When an As-for-N substitution (site 2 of 4) in rhombohedral Ga5Al3N4P4 (R3m, rhombohedral) (1 in every 12 substituted) is calculated with SCAN+rVV10, the computed energy separation between the highest filled and lowest empty states is 0.000 eV.
When a (1 0 0) slab of monoclinic Pt2Ni5Ga2 intermetallic (C2/m, monoclinic) (t_film = 10.5 Å) is calculated with HSE12s (remark: doubtful: it includes the strain energy of another functional's geometry), the γ_surf is 2.01 J/m2.
When a (001) film of BaMg2Au (about 13 Å thick (on the ordered crystal's own axes), with Li for the outermost Mg) is calculated with r2SCAN meta-GGA, the vacuum work function is 2.76 eV.
When hexagonal Hf4C2SbAs (P-6m2, hexagonal) is calculated with r2SCAN meta-GGA, the V/N is 16.6 Å3/atom.
We ran HLE17 on a (1 0 0) slab of tetragonal Ta4Ir intermetallic (I4/m, tetragonal) (t_film = 10.7 Å) and found that its electronic density of states near the Fermi level (within about 0.2 eV) is 0.931 states/eV per atom.
When the (001) surface of CaGeO3 (C2/c) (5.4 Å film) is calculated with MS0, the EA is 2.43 eV.
We ran GGA-PBEsol on a (1 0 0) slab of tetragonal YCu2Ga2 intermetallic (P4/nmm, tetragonal) (t_film = 4.0 Å) and found that its vacuum work function is 4.20 eV.
We ran GGA-PBEsol on a neutral Hf vacancy (3-fold site) in hexagonal hafnium tin nitride (Hf3SnN2) (P6_3/mmc, hexagonal) (36-atom host supercell, chemical potentials taken from the elemental phases) and found that its E_f is 2.33 eV.